YNi2CuGa4(11-20) surface in No. 166 (4.1 Å thick film) was studied in r2SCAN+rVV10, where its average DOS within approximately ±0.2 eV of the Fermi level equals 0.583 states/eV per atom.

Within HISS, a V_P^× center (next to 1 Ga and 3 In) in In2Ga4P3Sb3 in No. 156 (48 atoms per supercell) (remark: doubtful) is found to have a total spin moment m_s of the cell of 0.000 μB and a largest local magnetic moment (spin contribution) of 0.022 μB.

A V_Ta^× center in LiSr3TaO6 in No. 167 (44-site supercell, all Δμ = 0 relative to the elemental phases) was studied in MACE-MPA-0 (machine-learned potential), where its E_form equals 15.27 eV.

ordered ZrS0.5Se1.25Te0.25 in No. 156 was studied in vdW-DF3-opt1, where its average DOS within approximately ±0.4 eV of the Fermi level equals 0.196 states/eV per atom.

Within HSE12s, SbSeCl in No. 11 is found to have a calculated lowest direct bandgap of 1.604 eV.

Within r2SCAN, a Hg_Ag center in AgAlS2 in No. 156 (site fraction 1/9) is found to have an a of 3.523 angstrom, a cell length c of 6.945 angstrom, an average nearest-neighbor distance at the 4-coordinate dopant site of 2.911 angstrom and a ΔV_atom/V_atom of 1.709 %.

Within r2SCAN, a neutral C vacancy (next to 6 Ta) in HfTa2VC3 in R3m (28-atom cell) is found to have an average DOS within approximately ±0.4 eV of the Fermi level of 0.489 states/eV per atom.

Within PBEsol, a film, in (001) orientation, of CrP4 (approx. thickness 11 Å, As instead of the outermost P) is found to have a work function Φ of 5.00 eV.

Within r2SCAN, a Bi_As center (3-fold site) in Ca3Cu2Mn2As4 in No. 164 (site fraction 1/12) is found to have an a of 4.221 angstrom, a cell length c of 15.02 angstrom, an average nearest-neighbor distance at the 3-coordinate dopant site of 2.601 angstrom and a ΔV_atom/V_atom of 2.482 %.

ordered Hf0.5Zr0.5Pd2In(11-20) surface in No. 187 (11.2 Å thick film) was studied in HSE06, where its average DOS within approximately ±0.2 eV of the Fermi level equals 0.515 states/eV per atom.

Within HSE03, a V_P^× center in ordered InP0.5As0.5 in No. 156 (36 atoms per supercell) (remark: doubtful) is found to have a total spin moment m_s of the cell of 0.999 μB.

Within HSE06, a Hf_Zr center (8-fold site) in Zr5CuSb3 in No. 193 (site fraction 1/20) is found to have an average DOS within approximately ±0.4 eV of the Fermi level of 0.452 states/eV per atom.